| compound | symmetry | system | functional | remark | ¹⁷⁷Hf A-tensor eigenvalue of smallest magnitude [MHz] | ¹⁷⁷Hf HFC principal value A$_{ii}$ (second largest in magnitude) [MHz] | ¹⁷⁷Hf HFC principal value A$_{ii}$ (greatest in magnitude) [MHz] |
|---|---|---|---|---|---|---|---|
| o-HfO$_2$ | Pca2$_1$, no. 29 | Al-for-Hf substitution next to a Si-for-Hf substitution ($\mathrm{Al_{Hf}}$–$\mathrm{Si_{Hf}}$), charge 0, spin 1/2, about C1 symmetry, nucleus: Hf with 7 O at 2.04 to 2.25 Å, 2.25 Å from the atom with the most spin | HSE06 hybrid DFT | a lower, rearranged state exists; the electron may be partly the host's own; the isotropic part lacks core polarization | -12.9 | -13.3 | -14.7 |